First-principles data

Formula; Symmetry; System; Method; Remark; Result
Zr4Al; I4/mmm; -; PET-OMat-S (machine-learned potential); -; "modulus of rigidity (Hill average) 31.43 GPa; VRH Young's modulus 84.43 GPa; Poisson's ratio (Hill) 0.343; polycrystalline longitudinal elastic wave velocity vl 4.699 km s⁻¹; polycrystalline transverse sound velocity 2.296 km s⁻¹; Debye temperature from elastic wave velocities 274.7 K"
Sn4PbSi3; Amm2; -; TPSS; -; DOS within ~0.2 eV of EF 0.095 states/eV per atom
Co2 W1 Zn1; #123; -; r²SCAN; -; "elastic constant C13 183.4 GPa; elastic constant C33 290.3 GPa; elastic constant C44 157.0 GPa; Poisson's ratio (Hill) 0.293; polycrystalline longitudinal elastic wave velocity vl 5.504 km s⁻¹; polycrystalline transverse sound velocity 2.977 km s⁻¹"
GdKSe2; R-3m; -; r²SCAN; -; "elastic constant C44 24.85 GPa; largest on-site spin moment 6.773 μ_B; Poisson's ratio (Hill) 0.244; polycrystalline longitudinal elastic wave velocity vl 3.865 km s⁻¹; polycrystalline transverse sound velocity 2.250 km s⁻¹; Debye temperature from elastic wave velocities 240.1 K"
scheelite SrWO4; I41/a; -3% uniaxial strain along [110]; PBEsol; -; "strain energy Es 4.438 meV per atom; uniaxial tensile stress (negative in compression) -3.110 GPa"
Al1 Cl6 Sb1; #12; +0.5% biaxial strain in the (010) plane; HSE06+D3; -; "maximum first-shell Sb–neighbour separation r_max 2.317 Å; strain component in the direction normal to (010) -0.040 %"
Cl5 Cr1 Ti1; #71; -; PBEsol; -; softest optical mode frequency at q = 0 (negative if unstable) -84.72 cm⁻¹
F2 O6 P2 Ti1; #147; at 1 GPa; rev-vdW-DF2; -; volume 12.7 A^3/atom
Pb1 Se2 Sn1; #2; -; r2SCAN+rVV10; -; electron effective mass 0.23 m_e
Cd1 F4 Pb1; #123; at 15 GPa; HSE06+BSE; -; "Eb^exc of the direct-exciton ground state 0.539 eV; optical gap (lowest bright exciton) 4.790 eV; 589 nm refractive index with excitonic contributions included 1.905"
Cd1 Pb5 Se3 Te3; #156; -4.5% biaxial strain in the (11-20) plane, other dimensions held; r²SCAN; doubtful: two programs disagree under PBEsol; strain energy Es 49.75 meV per atom
Ag2 S2 Se2 Si1 Zn1; #5; -; PET-MAD-S 1.6 (machine-learned potential); -; bulk modulus B 58 GPa
Rb3 Sb1 Se1 Te3; #160; -; rSCAN; -; electron effective mass 0.60 m_e
HfSiO4; I41/amd; +1% uniaxial strain along [001], other dimensions held; AM05; doubtful; electron effective mass 3.03 m_e
Bi1 Cd1 Pb1 Sb1; #24; -; PET-OMat-S (machine-learned potential); -; ΔEf 0.11 eV per atom
Ag2 Br6 Te1; #148; -; HSE06+D3(BJ); -; volume 28.1 A^3/atom
Hf1 O8 V3; #12; -; PET-OMat-S (machine-learned potential); -; softest optical mode frequency at q = 0 (negative if unstable) 21.83 cm⁻¹
Li8 O8 Pb1 Sn1; #38; -; PBEsol; -; directional harmonic mean hole mass ⟨1/mh*⟩⁻¹ 1.489 m_e
Bi6 O8 Se1; #148; -; evGW0@r2SCAN; -; calculated Eg 2.80 eV
Co2 Ge2 Np1; #139; -; PBEsol+U; -; calculated Eg 0.00 eV
Cd3PbSe4; Pm-3m; on the lattice of Cd3PbS4; HSE06; -; DOS within ~0.2 eV of EF 0.096 states/eV per atom
TaWRh4Ni2; Amm2; -; GAM; -; DOS within ~0.4 eV of EF 0.668 states/eV per atom
Cd1 Mg1 O7 Zn5; #160; at 10 GPa; PET-MAD-S 1.6 (machine-learned potential); -; volume 11.6 A^3/atom
Cr6 V7; #166; +4.5% biaxial strain in the (0001) plane; r²SCAN; doubtful; strain energy Es 46.02 meV per atom
Co2 F2 O3 Rb2; #8; -; r²SCAN; -; calculated k-mesh bandgap (can be wider than the actual bandgap, values under 0.1 eV given as 0) 0.50 eV
As2 Cu1 O6; #2; -; PBEsol+SOC; -; total magnetic moment per atom 0.11 μB/atom
Ge2 Ti2 W1; #127; -; PBEsol; -; volume 15.2 A^3/atom
Ag2 Mg1 S2 Se2 Si1; #5; -; PBEsol; -; ΔEf -0.56 eV per atom
Ag2 Cu1 Sb1 Te4; #121; -; r²SCAN; -; ΔEf -0.06 eV per atom
C2 Ti1 Zr2; #71; -; r²SCAN; -; Debye temperature from elastic wave velocities 567.5 K
Cd1 Hg2 Te3; #36; -; PBEsol; -; volume 34.5 A^3/atom
Hf6SiAs2; P3; -; r²SCAN; -; DOS within ~0.4 eV of EF 0.401 states/eV per atom